{"formula": "Sn₂Si₃", "sg": "C2/m", "case": "+2.4% shear, axes [001] and [010]", "xc": "HSE06@PBE", "calculated min. direct gap [eV]": 0.796}
{"formula": "Li₆PBi", "sg": "P6̄m2", "case": "-0.75% biaxial strain parallel to (0001)", "xc": "LDA (VWN)", "calculated min. direct gap [eV]": 1.083}
{"formula": "AsSbSeTe₂", "case": "two-dimensional structure", "xc": "HSE06", "calculated min. direct gap [eV]": 1.146}
{"formula": "GaBiO₃", "sg": "R3c", "xc": "PBE", "calculated min. direct gap [eV]": 3.298}
{"formula": "zincblende silver bromide", "case": "+1% biaxial strain parallel to (001)", "xc": "GFN1-xTB (tight binding)", "calculated min. direct gap [eV]": 2.587, "experiment": "unstrained AgBr (phase not stated): smallest direct gap = 4.44 eV (4.2 K, exciton peak plus binding energy, optical absorption)"}
{"formula": "W2MoO9", "sg": "P-3m1", "case": "+1.5% biaxial strain in the (0001) plane, other dimensions held", "xc": "HSE06@PBE", "calculated min. direct gap [eV]": 2.108}
{"formula": "SnRu₂SeS₂", "sg": "Pc", "xc": "LAK", "remark": "doubtful: the gap is so narrow that the bands may be crossed or inverted", "calculated min. direct gap [eV]": 0.140}
{"formula": "bulk Janus 3R-MoSSe", "case": "pressurized to 3 GPa", "xc": "optB88-vdW", "calculated min. direct gap [eV]": 1.738}
{"formula": "GeSiO₄", "sg": "P2₁/c", "case": "-1% [100] uniaxial strain", "xc": "mBJ", "calculated min. direct gap [eV]": 4.579}
{"formula": "LuYSi₂O₇", "sg": "C2", "case": "+1.5% [010] uniaxial strain", "xc": "HSE06@PBE", "calculated min. direct gap [eV]": 6.723}
{"formula": "wurtzite SiGe", "sg": "P6₃mc", "xc": "GW (G0W0 from PBEsol)", "calculated min. direct gap [eV]": 0.941}
{"formula": "GaYN₂", "sg": "P3m1", "xc": "PBEsol", "calculated min. direct gap [eV]": 1.007}